Calculations on the initial uptake of (2,4-dimethylpentadienyl)(ethylcyclopentadienyl)ruthenium after the inhibitor butanal (100 Pa; a full layer wherever it stays) on uncovered TiN(100) compared with amorphous SiO$_2$ having an OH density of 4.1 nm⁻² (precursor at 10 Pa) with transition-state theory on optB88-vdW//r²SCAN+rVV10 (no better than guessing on published processes) (remark: r2SCAN+rVV10 missed its lab check on sticking probabilities; first steps on ideal surfaces, not a film's selectivity; one patch of a glass that a learned potential made; the slab has a lower form; this approach missed its lab check on selectivity; uptake on SiO2 is rough; uptake on TiN(100) may be too low) yield a log₁₀ of the uptake-rate ratio of TiN(100) to SiO$_2$ at 250 °C of -53.4 and a log₁₀ of the uptake-rate ratio of TiN(100) to SiO$_2$ at 350 °C of -45.8.